DFT results

PBEsol run on polar orthorhombic (Pca21) Hf0.75Zr0.25O2 with Mg on 6.25% of the cation sites and compensating vacancies on 3.12% of the O sites, stress-free, one quasi-random Hf23Zr7Mg2O62 cell, uniform polarization reversal with the polar and spacer layers swapping roles (remark: not checked against measurements) finished: barrier height for polarization switching = 55.9 meV per formula unit, ΔE between final and initial polarization states, E_final − E_initial, with dopants kept on their original sites = 37.8 meV per formula unit, P_s along c (ΔP/2) = 46.2 μC cm⁻²
HSE06 (partly with r2SCAN force constants) + T-matrix and Boltzmann transport run on wurtzite GaN, point defect La(Ga), +1 charge state with 1 unpaired spin, without phonon-carrier scattering, isotropic average (remark: the same calculation in r2SCAN missed its lab check on dopants that give free carriers; the defect's scattering is probably a little low; leaves out scattering by the defect's spin or reorientation; rough, as it's largely extrapolated to long waves; rough, as its electronic state depends on the k-points) finished: lattice thermal conductivity (LTC) with 1 × 10^21 defects/cm^3 at room temperature = 21.4 W/mK
BEEF-vdW on rev-vdW-DF2 geometries run on unpassivated tetragonal W2N(001) slab with the β-Mo2N structure, ordered monolayer of the phosphonic acid C12H27O3P (R-PO(OH)2 → RPO3H* + ½ H2, R = dodecyl), 3.64 molecules per square nanometre, with 2 in the computational cell (remark: this kind of calculation missed its lab check; such changes were mostly too negative) finished: work function shift ΔΦ on coating = -1.84 eV
PBEsol with a finer k-mesh on r2SCAN+rVV10 geometries run on a shorted capacitor of polar (Pca21) HfO2 (111) between Ru(0001) electrodes, 6 cation planes thick, hcp Ru strained to fit the film, abrupt single-domain model, polarization counted from cubic fluorite, with 1/2 O added for each outermost cation at its top interface, polarized toward the top interface (remark: not checked against measurements; includes any change in the interface's reconstruction) finished: uncorrected ΔE_ox (stoichiometric → oxidised interface, vs. O2 at 0 K) = -3.09 eV per O added
PBEsol on r2SCAN geometries run on initially clean Mo(110) surface with Cl at a coverage of 7.2 × 10¹⁴ cm⁻², recoil ejection of MoCl from the surface, kick along the outward normal to the entire MoCl group with the ligands it shares with neighbours, 10 Mo–Mo, 1 Mo–Cl and 2 Cl–Mo surface bonds, Mo 1.90 Å beneath the top atom, cell area 0.84 nm², 0 K (remark: the same calculation in r2SCAN missed its lab check on differences between elements' cohesive energies) finished: frozen-fragment dissociation energy for loss of neutral MoCl = 9.85 eV
HSE06 on r2SCAN+rVV10 geometries run on scandium- and chlorine-doped ZrO2 in the nonpolar Pbcn o-phase (3.12% of cation sites and 1.56% of anion sites, respectively), fully relaxed Zr31ScO63Cl supercell, one special quasi-random structure (remark: not checked against measurements) finished: highest occupied energy level vs. that of the polar Pca2_1 polymorph, aligned on the anions = -0.26 eV, E_CBM − E_CBM(polar Pca21 phase), aligned at the anions = 0.10 eV
HSE06 ΔSCF on r2SCAN+rVV10 geometries run on bare rutile TiO2(110), surface Ti atom (bonded to H and 5 O; 1.0 Å below the adsorbate-free surface's top heavy atom) beside the adsorbed product of the step H2 → H* + H* (H2 dissociates at a bond to H), coverage 0.87 per nm² (remark: the product may have lower forms; less sure, as electrons probably drifted into a level that the hole pulls down; less sure for a transition metal in a compound) finished: ΔE_B(Ti 2p3/2) relative to the substrate line = -0.45 eV
RPBE ΔSCF on r2SCAN+rVV10 geometries run on (111) surface of platinum with 25% of its fcc hollows occupied by oxygen in a 2×2 superstructure, C atom (in C9H15Pt; bonded to 3 C and Pt) of the adsorbed product of the step Pt(MeCp)Me3 → C9H15Pt* + H* (Pt(MeCp)Me3 dissociates at a C-H bond of the ring's methyl), coverage 0.94 × 10¹⁴ cm⁻² (remark: not checked against measurements; the program warned about the relaxation's electronic state; the product may have lower forms) finished: core-level C 1s binding-energy shift (relative to C bonded to 3 C and Pt in gaseous Pt(MeCp)Me3, after adding the adsorbate-free surface's work function) = -0.44 eV
PBEsol on r2SCAN geometries run on Co_i in amorphous Zr2Al2O7, averaged over the lowest-energy site in each cell (remark: not checked against measurements; a learned potential made the glass; an electronic state is unsure) finished: ε(3+/2+) − E_v = 1.01 eV, ε(2+/+) − E_v = 1.92 eV
TASK run on O_i near the Al2O3/GaN(0001) interface, 5.1 Å into amorphous Al2O3 from interface 2 (N face, (000-1), of GaN against Al2O3), bonded to 2 Al + 1 O at charge 0 and to 3 Al at charge -2 (remark: one site in one model; the defect moves or rebonds away from this site; its depth differs with its charge; the same calculation in HSE06 missed its lab check) finished: effective correlation energy U_eff at charge state -1 = -0.52 eV
PBEsol ΔSCF on r2SCAN geometries run on zinc-blende AlAs (space group F-43m), O on As's site next to interstitial H, charge 0, atom: As with 4 Al at 2.47 to 2.50 Å, 3.8 Å from the defect (remark: such values missed their lab check; one k-point can split like atoms by about 0.3 eV) finished: As 3d BE shift vs. pristine crystal = 0.11 eV
PBE0-D3(BJ)//ωB97X-D3(BJ) run on reactant complex of the gas-phase ligand exchange Al(CH3)2Cl + Al(N(CH3)2)3 → Al(N(CH3)2)(CH3)2 + Al(N(CH3)2)2Cl, spin singlet (remark: not checked against measurements) finished: ΔH(298 K) relative to separated reactants = -153.2 kJ/mol
DD-PBE0 on HSE06 geometries run on HfO2 (space group Pca21), N on O's site next to Ti on Hf's site, charge 0, spin 1/2, on the O site with 3 Hf at a mean 2.10 Å, about C1 symmetry, nucleus: Ti with 1 N at 1.94 Å and 6 O at 2.03 to 2.28 Å, part of the defect, 1.94 Å from the atom with the most spin (remark: not checked against measurements; this charge is never the stable one; the electron may be partly the host's own; the sign means little, as η is near 1) finished: e²qQ/h of ⁴⁷Ti = 31.2 MHz
PBEsol run on NiAl (CsCl prototype), Σ3 (111)[1-10] symmetric tilt grain boundary, Mo on Ni site, A = 0.57 nm² per solute (remark: not checked against measurements) finished: min E_seg vs. substitutional solute in bulk NiAl (E_seg < 0: segregation favored) = -0.28 eV
PBEsol run on Co (space group Fm-3m), [11-2]-oriented open step edge on the (111) face, vicinal (354), 9.8 Å terraces, step height 1 ML, no reconstruction, Co site with CN = 6 for r_cut = 2.94 Å finished: displacement Δz from the ideal bulk site along the outward normal of the vicinal surface = -0.13 Å, average bond length change relative to bulk = -2.9 %, centre of the occupied d band (ε_d − E_F) = -2.05 eV, atomic magnetic moment = 1.88 μ_B
r2SCAN+rVV10 run on lone Co adatom on the Sb-alloyed Ta(110) surface, with Sb in 25% of top-layer sites (remark: not checked against measurements; the adatom is metastable, as it's lower once it enters or rearranges the surface; the adatom is partly embedded, or the surface buckles under it; functionals disagree on its spin; the added element's arrangement is assumed) finished: hopping barrier along the easiest diffusion direction = 0.790 eV, barrier for replacement of a surface-layer atom by the adatom (exchange process) = 0.375 eV